{"compound": "beta-gallium(III) oxide", "system": "zirconium substituting for gallium adjacent to a vacant gallium site, on two Ga sites with 4 and 6 O neighbours (mean bond lengths 1.84 and 2.00 Å, respectively), total moment 1 μB at q = -1 and 0 μB at q = -2, metastable geometry at q = -1 and -2", "method": "r2SCAN", "remark": "one charge is never the lowest (negative U); the host also self-traps holes; such barriers missed their lab check, and real ones can be far lower", "classical capture barrier from the configuration-coordinate curves (hole capture at charge -2) [eV]": 0.11, "Marcus capture barrier (hole capture at charge -2) [eV]": 0.02}